DFT results

Within DFT (PBEsol), the tetragonal (P42/nmc) phase of Hf0.5Zr0.5O2 doped with Mg on 6.25% of cation sites, with 3.12% of the O sites vacant for charge compensation (coherent with the (001) plane of the polar phase at -2% biaxial strain, in its own most stable orientation, one SQS supercell (Hf15Zr15Mg2O62)) (remark: the same calculation in r2SCAN+rVV10 missed its lab check; the tetragonal cell is distorted, and is tetragonal only on average) is found to have a mean strain-clamped static permittivity, electronic plus ionic of 38.6, a total (electronic + ionic) out-of-plane dielectric constant at fixed strain, with the fourfold axis normal to the film of 21.5, an ε_min^S (static, smallest principal value) of 21.4, an intermediate principal value of the clamped static dielectric tensor of 38.6 and a largest principal static relative permittivity ε^S of 55.8.

An isolated 1.89 nm thick (111) slab of scandium trialuminide (space group Pm-3m, No. 221) ([1-21] transport, 8 ML slab, 300 K) was studied in RPBE on rescaled r2SCAN geometries (remark: not checked against measurements), where its ballistic conductance per unit width at E − EF = -0.2 eV equals 11.3 G₀/nm, its ballistic conductance per unit width at E − EF = -0.1 eV equals 10.8 G₀/nm, its ballistic conductance per unit width at E − EF = +0.1 eV equals 8.40 G₀/nm and its ballistic conductance per unit width at E − EF = +0.2 eV equals 8.83 G₀/nm.

Within optB88-vdW//rev-vdW-DF2, the surface reaction CH3C(C)CH3* → CH3C(C)CH2* + H* on the Al-terminated γ-TiAl(110) surface (remark: not checked against measurements) is found to have a reaction energy for separately adsorbed reactants and products of -0.13 eV.

Within B2GP-PLYP-D3(BJ)//ωB97X-D3(BJ), the process e⁻ + CoF(OH) → CoF + OH⁻ (dissociative attachment, gas phase) (remark: not checked against measurements; an electronic state is unsure; a ground state's spin is unsure) is found to have a thermochemical reaction threshold ΔE(0 K) of 2.67 eV.

P42/nmc HfO2 containing 6.25% uncompensated V_O per O site (fully relaxed Hf32O60 supercell) was studied in r2SCAN+rVV10 (remark: not checked against measurements; the tetragonal cell is distorted, and is tetragonal only on average), where its calculated electronic band gap (counting any defect levels) equals 0.83 eV.

w-AlN:Sc with Sc at 41.7% of cation sites ((0001) film, equibiaxial strain -3%, one SQS realization, cell contents Al28Sc20N48) was studied in DFT-LDA (remark: the same calculation in r2SCAN+rVV10 missed its lab check), where its ε∞ perpendicular to c equals 5.54 and its high-frequency dielectric constant parallel to the c axis equals 5.79.

Randomly distributed substitutional Al on Ti sites in titanium (space group P63/mmc, No. 194) (N_defects/N_sites = 12.0/100) was studied in r2SCAN on PBEsol geometries, where its estimated relative weight of Ti states in the Fermi-level PDOS equals 100 % and its estimated relative weight of Al states in the Fermi-level PDOS equals 0.0 %.

Within DFT (PBEsol), perovskite SrTiO3 with 1 Zr for Ti in 4 formula units ((001) film at +1% biaxial strain, space group P1, pseudocubic axes a ≤ b) (remark: not checked against measurements; for one orientation of the dopants) is found to have a cell parameter a of 3.987 Å, a unit-cell edge length b of 3.987 Å, a c-axis length of 3.930 Å, a Vf.u. of 62.47 Å^3, a mean bridging-anion bond angle between neighbouring octahedra of 164.5 ° and a greatest deviation of any interaxial angle from 90° of 0.1 °.